Simulation summary

With DD-PBE0 on HSE06 geometries, we obtain for the complex formed by an O vacancy defect and a Sn vacancy defect in rutile SnO2 (charge -1, spin 1/2, about C1 symmetry, nucleus: Sn with 6 O at 2.02 to 2.08 Å, 3.93 Å from the atom with the most spin) a spin density integrated over the atom's Voronoi cell of 0.000 electrons.
Calculations on Al-site P in sapphire (Al2O3) (charge 0, C3 symmetry, atom: the defect's P, with 3 O as neighbours) with HSE06 at r2SCAN's lattice yield an Einstein frequency along the stiffest axis (all other atoms fixed, 80-site supercell, single k-point) of 478 cm⁻¹.
Calculations on fcc La [Fm-3m, No. 225] (r2SCAN-relaxed structure) with PBEsol + Boltzmann transport with a constant mean free path (remark: the same calculation in r2SCAN missed its lab check; the structure isn't fully relaxed; the lattice has imaginary phonons at 295 K in one or more functionals) yield a nH(295 K) from the magnitude of the mean Hall coefficient of 32.2 ×10²² cm⁻³ and a μ_Hall/ℓ (T = 295 K, MFP ℓ in nm) of 0.243 cm² V⁻¹ s⁻¹.
Calculations on the gas-phase reaction CuCp(PF3) → CuCp + PF3 with PBE0-D3(BJ) (remark: this method missed its lab check) yield a bond-breaking enthalpy at 298 K of 189.3 kJ/mol and a molar reaction entropy Δ_rS_m at 298 K and 1 bar of 174 J/(mol K).
Calculations on the H-transfer step from adsorbed CH3C(CH2)O to the Mo(110) surface, CH3C(CH2)O* → CH3C(CH)O* + H* with rev-vdW-DF2 (remark: not checked against measurements) yield a reaction energy for separately adsorbed reactants and products of -0.43 eV.
With r2SCAN meta-GGA, we obtain for polar orthorhombic (Pca21) HfO2 with Gd on 6.25% of the cation sites and compensating vacancies on 1.56% of the O sites ((001) film at +1% biaxial strain, one quasi-random Hf30Gd2O63 cell) (remark: not checked against measurements) a ⟨ε^S⟩, static relative permittivity of 23.1, a static relative permittivity εr along the film normal at constant strain of 24.1, a mean high-frequency relative permittivity of 4.65, a static dielectric constant for E ∥ a (long axis), clamped cell of 20.0, a constant-strain static dielectric constant, b-axis component of 25.2 and a static relative permittivity εr along the polar c-axis at constant strain of 24.1.
With r2SCAN meta-GGA, we obtain for the complex formed by O-site N and the H interstitial in quartz (SiO2) [P3_221, No. 154] (charge 0, C1 symmetry, local vibrational mode: the highest of 3, mainly a stretch of N-H) a kinetic energy distribution (KED) fraction for the H atom in the defect of 0.94, a kinetic energy distribution (KED) fraction for the N atom in the defect of 0.06 and an inclination to the c axis of the motion of the hydrogen atom in the defect of 84 °.
Calculations on the reaction CH3CH* → CH3* + CH* on Ni-terminated δ-Ni2Si(100) (axes b < a < c) with rev-vdW-DF2 (remark: this method missed its lab check) yield a transition-state energy relative to the adsorbed reactant of 1.22 eV.
With HSE06 on r2SCAN+rVV10 geometries, we obtain for Hf0.5Zr0.5O2:Sc (Pca2₁, 6.25% cation-site substitution, 1.56% of O sites vacant for charge balance) (in-plane lattice fixed to the polar phase's (001) plane at -2% biaxial strain, most stable orientation of this phase, one Hf15Zr15Sc2O63 special quasirandom structure) (remark: not checked against measurements) a calculated E_gap (counting any defect levels) of 5.06 eV.
With ωB97M-V/SMD//B3LYP-D4, we obtain for the first transition state for cleavage of the Si–O bond in the SiO2 cluster model Si(OH)3-OSiF3 by HF2⁻ in aqueous solution (3 further explicit waters, etchant at 1 mol/L, associative path; at this point: Si-F forms) a Si-O WBO (bond to leaving group) of 0.58, an intrinsic atomic orbital partial charge on the central silicon atom of 1.92 e, an IAO charge on the leaving O of -1.03 e and a Wiberg bond order (WBO) of the forming silicon–fluorine bond of 0.17.
With RPBE on r2SCAN+rVV10 geometries, we obtain for Sr (single atom) / free-standing pristine 1L 1T-ZrS2 (remark: not checked against measurements; may not be converged; assumes that the spin changes freely) a barrier to cross the sheet from its landing position of 4.83 eV.
Calculations on N2H4 adsorbed on Ir(111) precovered with 11.6 F per nm² (1.03 nm² cell) with r2SCAN+rVV10//rev-vdW-DF2 (remark: the same calculation in rev-vdW-DF2 missed its lab check on clean surfaces) yield an adsorption energy (negative values indicate binding) of -4.68 eV and a change in adsorbate binding energy from the clean surface (positive = weakened, negative = strengthened) of -2.69 eV.
With ωB97M-V without VV10//ωB97X-D3(BJ), we obtain for gaseous NbO(OH)2 (name: dihydroxooxoniobium) a magnitude of the dipole moment of 1.35 D.
With transition-state theory on r2SCAN+rVV10, we obtain for the reaction [C2F3O2]* + MoCl5 → Cl* + [C2F3O2]MoCl4 at a full inhibitor layer of CF3COOH (bound by CF3COOH + NH2* → C2O2F3* + NH3; 3.4 per nm²), less one molecule per cell, on amorphous Si3N4 with 4.3×10¹⁴ cm⁻² NH2 and 4.3×10¹⁴ cm⁻² NH (supercell area 1.16 nm², p_gas = 10 Pa) (remark: not checked against measurements; its edge-sharing tetrahedra may be unusually reactive; one patch of a glass that a learned potential made; the slab has a lower form; with estimated vibrations) a log10 of the first-order pre-exponential factor for reaction of the adsorbed species in s⁻¹ at 400 °C of 13.2 and a log10(k/s⁻¹) from the adsorbed state at 400 °C of -6.2.
Calculations on the reaction in which aqueous H2O2 retains its O–O bond while splitting the Ti–N bond of a Ti(OH)3-NHTi(OH)3 cluster mimicking an oxidized titanium nitride surface (with 3 extra explicit water molecules and 1 M etchant, route where the new group first attaches to the metal) with LC-ωPBE-D3(BJ)/SMD//B3LYP-D4 (remark: this method missed its lab check; the metal has fewer neighbors than in many solids, so may react far more easily than its film; the metal may hold too few waters; ωB97M-V's barriers on metals are below measured ones; forms with a further bridge, which can be much lower, were left out) yield an activation free energy at 25 °C (largest rise from the reactants or any earlier minimum) of 50.0 kJ/mol and a log₁₀(k_TST/s⁻¹) per bond (25 °C, [etchant] = 1 M) of 4.0.
With CCSD(T)//ωB97X-D3(BJ), we obtain for the dissociation of gaseous SI into S and I atoms (remark: not checked against measurements) a ΔE_diss(0 K) of 2.10 eV.
Calculations on the complex formed by the N interstitial and the N interstitial in monoclinic HfO2 [P2_1/c, No. 14] (charge -1, spin 1/2, about Ci symmetry, nucleus: Hf with 7 O at 2.09 to 2.35 Å and 2 N at 2.12 to 2.82 Å, 2.12 Å from the atom with the most spin, mean of 2 alike) with PBEsol on HSE06 geometries (remark: hardly checked against measurements for such a metal; the orbital term is left out, and may be large; the isotropic part lacks core polarization) yield a Hf-177 isotropic HFCC of 101 MHz and a ¹⁷⁷Hf dipolar HFC A_dip (A∥ = A_iso + 2A_dip) of 11.2 MHz.
With ωB97M-V//r2SCAN+rVV10, we obtain for the reaction Si3H8(g) + H* → SiH3* + Si2H6(g) (exchange with a surface group; the molecule's Si atom gives one of its own H atoms to the leaving group, and takes the surface's) at a surface Ge atom on H-covered Ge(001)-2×1 (2.56 nm² cell) (remark: not checked against measurements; a higher saddle may lie on the way) a ΔE‡ (from the adsorbed state) of 1.96 eV, a ΔETS with reactants at infinite separation as reference of 1.34 eV, a reverse barrier from the adsorbed products of 2.11 eV and an overall reaction barrier, maximum energy rise from any state to a subsequent state, including product desorption of 1.96 eV.
With HSE06 on r2SCAN geometries, we obtain for an O atom (bonded to 1 Ga and 3 Zn; 2.95 Å from the defect) at an O vacancy holding one H (charge +1; as H on metal; the missing O was bonded to 1 In, 1 Ga and 2 Zn; nearest metals Zn at 1.6 Å, In at 2.2 Å, Zn at 2.6 Å, Ga at 3.1 Å and In at 3.4 Å) in amorphous InGaZnO4 quenched at 270 K/ps (remark: such values missed their lab check; a learned potential made the glass; includes a lasting rearrangement of the glass; the sign means little, as η is near 1) a C_Q (e²qQ/h) of ¹⁷O of -3.34 MHz.
Calculations on the reaction [C4H10O3P]* + Ru(tmm)(CO)3 → [C4H10O3P]Ru(tmm)(CO)2* + CO (Ru(tmm)(CO)3 = tricarbonyl(trimethylenemethane)ruthenium) at a full inhibitor layer of butylphosphonic acid (bound by BuPO3H2 + OH* → PC4H10O3* + H2O; 5.6 per nm²) on Cu2O(100) with bridging OH at an areal density of 5.6/nm², standing in for copper's native oxide (supercell area 1.43 nm², p_gas = 10 Pa) with transition-state theory on HSE06-D3(BJ)//r2SCAN+rVV10 (remark: not checked against measurements; from a constrained structure, not a true saddle; the final products' energy is unknown; with estimated vibrations) yield a lg(r_net / s⁻¹) per site, competing pathways excluded, T = 150 °C of -84.6, a lg(r_net / s⁻¹) per site, competing pathways excluded, T = 250 °C of -68.6 and a lg(r_net / s⁻¹) per site, competing pathways excluded, T = 350 °C of -57.7.
With r2SCAN meta-GGA, we obtain for N-vacancy defect near the interface between Si2N2O and Si(001) (4.3 Å into the amorphous Si2N2O from interface 1, total charge +1, reaction: among the atoms of the N vacancy + H2, a step that breaks Si-Si and H-H and forms N-Si, Si-H, Si-H and Si-H) (remark: one path at one site in one model; the H2 is bound to the site; not checked against measurements) a reaction energy, ΔE of -0.98 eV.
Calculations on gaseous Ru(N2) (name: (dinitrogen)ruthenium) with ωB97M-V//ωB97X-D3(BJ) (remark: spin-contaminated) yield an anion energy change on optimisation from the neutral molecule's geometry of -0.02 eV.
With DFT (PBEsol), we obtain for Mo at the coincidence interface of Ru(0001) with Ta-terminated WC-type TaN(0001) (one solute atom per 1.01 nm², matched at 16:13 surface cells, rotated by 13.9°, TaN strained by 2.2% and 2.2%) (remark: the same calculation in r2SCAN missed its lab check; an idealized interface, with no sites tried inside the TaN; the conductor would break within itself first) a Rice-Wang change in work of separation per solute atom, solute on the TaN fracture surface (negative if embrittling) of 1.36 eV.
Calculations on an O atom (bonded to 2 In and 1 Ga; 3.77 Å from the defect) at an O vacancy (charge 0; the missing O was bonded to 3 In; nearest metals In at 1.9 Å, In at 1.9 Å, In at 2.0 Å, Ga at 3.5 Å and In at 3.8 Å) in amorphous 3:1:1 indium-gallium-zinc oxide with LAK on r2SCAN geometries (remark: such values missed their lab check; a learned potential made the glass) yield a C_Q (e²qQ/h) of ¹⁷O of 5.03 MHz.
With RPBE//rev-vdW-DF2, we obtain for the reaction Ru(acac)2* + H* → Ru(acac)* + Hacac* on Ru/Si-terminated CsCl-type RuSi(110) (Hacac: acetylacetone (enol), acac: acetylacetonate) (remark: the surface itself rearranges; the barrier may be too low, as DFT didn't follow the whole path; DFT didn't follow the whole path) an E_act vs. separately adsorbed reactants of 0.97 eV.
With PBEsol at r2SCAN's lattice, we obtain for the complex formed by Si-site Ti and the O interstitial in 4H-SiC [P6_3mc, No. 186] (4H polytype, charge -2, Cs symmetry, atom: the defect's O, with 3 Si and 1 Ti as neighbours) an Einstein frequency along the stiffest axis (all other atoms fixed) of 658 cm⁻¹.
Calculations on a native Al interstitial in NbAl3 [I4/mmm, No. 139] (TiAl3 prototype, Pearson symbol tI8) with RPBE (remark: not checked against measurements) yield an effective defect formation energy in the stoichiometric compound at 300 °C of 3.64 eV.
Calculations on Mg2BaGe2 [I4/mmm, No. 139] (r2SCAN-relaxed structure) with HSE06 hybrid DFT yield a specific Sharvin conductance, (001) plane of 0.101 ×10¹⁵ S/m², a specific Sharvin conductance, (100) plane of 0.103 ×10¹⁵ S/m², a specific Sharvin conductance, (110) plane of 0.109 ×10¹⁵ S/m², a specific Sharvin conductance, (101) plane of 0.105 ×10¹⁵ S/m² and a specific Sharvin conductance, (111) plane of 0.109 ×10¹⁵ S/m².
With r2SCAN meta-GGA, we obtain for Lu3Ru2Ge3 [Cmcm] (r2SCAN structure, axes a < b < c) a specific Sharvin conductance, (111) plane of 0.286 ×10¹⁵ S/m².
Calculations on dissociation of adsorbed CH2CC into CHCC* and H* on Si-terminated CoSi2(111) with harmonic transition-state theory on optB88-vdW//rev-vdW-DF2 (remark: the same calculation in rev-vdW-DF2 missed its lab check on barriers) yield a 200 °C forward rate constant, log10(k/s⁻¹) of 2.1, a 300 °C forward rate constant, log10(k/s⁻¹) of 4.1, a 400 °C forward rate constant, log10(k/s⁻¹) of 5.4 and a log10 of the backward rate constant in site⁻¹ s⁻¹ at 300 °C and unit coverages of 7.5.
Calculations on the aqueous conversion of [Zr(C2H4NO2)2(OH)2(H2O)] (capped octahedral, singlet, ligand bound by 2 amine N and 2 carboxyl O) to [Zr(C2H4NO2)(C2H5NO2)(OH)3(H2O)] (octahedral, singlet, ligand bound by 2 carboxyl O, protonated at amine N) (balanced by liquid water; ligand, in any protonation state: glycinate) with ωB97M-V/SMD//B3LYP-D4 with no outer waters (remark: not checked against measurements) yield a standard-state Gibbs free energy change (25 °C) of 14.1 kJ/mol.
With r2SCAN meta-GGA, we obtain for the Σ51 (117)[1-10] symmetric tilt grain boundary in rock-salt TiN (remark: not checked against measurements) a separation energy per unit area with respect to the crystal's relaxed free surfaces of 1.64 J/m2 and a work of cohesion of the perfect crystal across the grain-boundary planes of 4.05 J/m2.